| crystal | space group | functional | remark | energy of mixing from ScZr2N3 and InZr2N3 in the P-3m1 structure [meV/atom] |
|---|---|---|---|---|
| ScInZr₄N₆ | C2/m, No. 12 | DFT-LDA | doubtful: it includes the strain energy of another functional's geometry | 25.47 |